At the DFT-r2SCAN level, BiCoSe$_{2}$ (No. 166) shows an average net Bader charge per Bi atom of 0.36 e, an average net Bader charge per Co atom of 0.60 e and an average net Bader charge per Se atom of -0.48 e.
At the DFT-r2SCAN level, La$_{5}$SnSi$_{2}$ (No. 140) shows an average net Bader charge per La atom of 1.08 e, an average net Bader charge per Sn atom of -2.03 e and an average net Bader charge per Si atom of -1.67 e.